Simulation summary

Formula & Symmetry & Theory & Volume per atom [Å³ per atom] \\
\hline
CrBiS₃ & Cmcm & GGA-PBE & 20.0 \\
Mn₂PN₃ & Cmc2₁ & r²SCAN & 11.0 \\
SnAgCa & P6̄m2 & r²SCAN & 24.6 \\
RbTaSe3 & R3m & r2SCAN+rVV10 & 28.1 \\
FeV₃Ta₂ & P6₃/mmc & r²SCAN & 14.4 \\
Fe₃Ti₂Sb₂ & R3m & r²SCAN & 15.2 \\
Hf3BeN & Cmcm & r²SCAN & 15.4 \\
Pd₂Se₃Cl & P1̄ & r2SCAN+rVV10 & 21.9 \\
HgBiOS & C2/m & r2SCAN+rVV10 & 20.7 \\
V2ReN2 & I4/mmm & r²SCAN & 9.8 \\
Fe6Zn2C & Fm-3m & r²SCAN & 11.4 \\
Ir₂HgS₄ & Fd3̄m & r²SCAN & 19.2 \\